Simulation summary

tetragonal NaPd4Cd8(310) surface [I4/mmm] by r2SCAN -> surface energy per unit area 0.91 J/m²
Ir3Si(001) [I4/mcm]/Ca3VN3(100) [Cmcm] by r2SCAN+rVV10 with HSE06 band edges (remark: this method failed a lab check: a barrier's change between two metals on one substrate) -> barrier height ΦBn 1.37 eV, barrier height ΦBp 0.536 eV
orthorhombic Y3ThN4 [Cmmm] by r2SCAN -> average volume per atom 15.4 Å^3/atom
Fm-3m CsH(100) on R-3c Al2O3(01-12) by r2SCAN+rVV10 -> interfacial work of separation 0.728 J/m², minimum atom–atom distance between film and substrate 1.64 Å, dipole-induced potential shift at the interface -1.94 eV